Simulation summary

RPBE//rev-vdW-DF2 run on WBr5 adsorbed on the silicon-terminated (112) face of tetragonal WSi2 already covered with 6.4 chlorine atoms per square nanometer, slab area 1.24 × 10⁻¹⁴ cm² per cell (remark: the layer has a lower arrangement that the search missed; may include a further rebuilding of the surface; a rough estimate, and no saddle) finished: energy to press the molecule through the layer, relative to the gas = 2.70 eV
rev-vdW-DF2 run on SiH3N(CH3)2 adsorbed on Si-terminated Mo3Si(110) precovered with 7.4 Br per nm², slab area 1.35 × 10⁻¹⁴ cm² per cell (remark: a rough estimate, and no saddle; the path's top lies elsewhere) finished: energy to press the molecule through the layer, relative to the gas = 0.72 eV
rev-vdW-DF2 run on Al(CH3)2Cl adsorbed on Al-terminated RuAl(100) precovered with 11.2 CO per nm², 1.07 nm² cell (remark: a rough estimate, and no saddle) finished: energy to press the molecule through the layer, relative to the gas = 2.74 eV
r2SCAN+rVV10//rev-vdW-DF2 run on Ru(acac)2(CO)2 adsorbed on Ru(0001) precovered with 1.9 acac per nm², 1.59 nm² cell, acac: acetylacetonate (remark: a rough estimate, and no saddle) finished: energy to press the molecule through the layer, relative to the gas = 0.21 eV